DFT results

Ge₂SiC in P3m1, (11-20) face, t_film = 5.3 Å by GGA-PBEsol -> mean distance to the nearest neighbour 2.013 Å, distance between the film's outermost nuclei 4.649 Å, shortest distance between two atoms 1.787 Å
VNiSi in F-43m, (110) face, t_film = 3.9 Å by GGA-PBE -> mean distance to the nearest neighbour 2.269 Å, distance between the film's outermost nuclei 1.961 Å, shortest distance between two atoms 2.226 Å
graphite (C) in P6₃/mmc, two-dimensional structure, 2-layer stack by rev-vdW-DF2 -> mean distance to the nearest neighbour 1.423 Å, height between the outermost atoms 3.337 Å, mean spacing of the layers 3.337 Å
ordered AgCl₀.₅Br₀.₅ in R-3m, (11-20) face, t_film = 4.1 Å by GGA-PBE -> mean distance to the nearest neighbour 2.406 Å, distance between the film's outermost nuclei 3.730 Å, shortest distance between two atoms 2.376 Å
SrCu₂O₃ in Cmmm, (100) face, t_film = 7.8 Å by r²SCAN -> mean distance to the nearest neighbour 1.981 Å, distance between the film's outermost nuclei 5.973 Å, shortest distance between two atoms 1.863 Å
TiTaRu₂ in P4/mmm, (110) face, t_film = 8.8 Å by GGA-PBE -> mean distance to the nearest neighbour 2.631 Å, distance between the film's outermost nuclei 6.758 Å, shortest distance between two atoms 2.554 Å
rutile GeO2 in P42/mnm, (100) surface, 6.6 Å film by r²SCAN -> mean distance to the nearest neighbour 1.841 Å, distance between the film's outermost nuclei 6.338 Å, shortest distance between two atoms 1.815 Å
AlTaO₄ in I4₁md, (110) face, t_film = 9.2 Å by GGA-PBE -> mean distance to the nearest neighbour 1.882 Å, distance between the film's outermost nuclei 8.889 Å, shortest distance between two atoms 1.857 Å
HfNb₂Zr₃C₃N₃ in P31m, (10-10) face, t_film = 14.3 Å by GGA-PBE -> mean distance to the nearest neighbour 2.192 Å, distance between the film's outermost nuclei 12.77 Å, shortest distance between two atoms 2.022 Å
CuRu₃ in Pm-3m, (111) face, t_film = 6.5 Å by GGA-PBEsol -> mean distance to the nearest neighbour 2.596 Å, distance between the film's outermost nuclei 4.282 Å, shortest distance between two atoms 2.586 Å
InGa2Al2As5 in R3m, (11-20) surface, 6.1 Å film by GGA-PBEsol -> mean distance to the nearest neighbour 2.464 Å, distance between the film's outermost nuclei 4.886 Å, shortest distance between two atoms 2.428 Å
Sc₃Sb₃Se₂STe₆, two-dimensional structure by GGA-PBEsol -> mean distance to the nearest neighbour 2.827 Å, height between the outermost atoms 6.791 Å, lattice constant a 7.010 Å, mean distance from Se to its 6 nearest neighbours 2.925 Å, mean distance from S to its 6 nearest neighbours 2.868 Å
TiRuSi, (001) film, about 7 Å thick (on the ordered crystal's own axes), with Pt for the outermost Si by GGA-PBE -> mean distance to the nearest neighbour 2.469 Å, height between the outermost atoms 6.211 Å, distance from a replaced site to the nearest atom of the rest of the film 2.569 Å
ordered MgS₀.₅Se₀.₂₅Te₀.₂₅ in P3m1, (11-20) face, t_film = 6.3 Å by GGA-PBEsol -> mean distance to the nearest neighbour 2.453 Å, distance between the film's outermost nuclei 5.049 Å, shortest distance between two atoms 2.362 Å
SnIrO₄ in I4₁md, (110) face, t_film = 4.6 Å by GGA-PBEsol -> mean distance to the nearest neighbour 1.959 Å, distance between the film's outermost nuclei 4.293 Å, shortest distance between two atoms 1.909 Å
FePdNi in Imm2, (010) face, t_film = 3.5 Å by GGA-PBEsol -> mean distance to the nearest neighbour 2.401 Å, distance between the film's outermost nuclei 1.976 Å, shortest distance between two atoms 2.347 Å